{"formula": "B2 MnPt", "sg": "Pm-3m", "xc": "DFT (PBE)", "remark": "not the ground state", "D(E) averaged from about 0.2 eV below to about 0.2 eV above EF [states/eV per atom]": 0.526, "mean Fermi velocity ⟨vF⟩ [10⁵ m/s]": 6.559, "DOS spin polarization near EF [%]": -36.33, "largest local magnetic moment (spin contribution) [μ_B]": 4.261, "expt.": "MnPt (P4/mmm): ordered moment 4.3 μB (for Mn, neutron diffraction)"}